Calculated properties

With r²SCAN, we obtain for IrRuLa6 in R-3 a states at the Fermi level per eV per atom of its element (La 5d) of 0.90, a states at the Fermi level per eV per atom of its element (La 4f) of 0.081, a states at the Fermi level per eV per atom of its element (Ru 4d) of 0.22 and a states at the Fermi level per eV per atom of its element (Ir 5d) of 0.13. With r²SCAN, we obtain for Au4Ba2Ge5 in Fmmm a states at the Fermi level per eV per atom of its element (Ba 5d) of 0.56, a states at the Fermi level per eV per atom of its element (Au 5d) of 0.15, a states at the Fermi level per eV per atom of its element (Ge 4s) of 0.069 and a states at the Fermi level per eV per atom of its element (Ge 4p) of 0.60.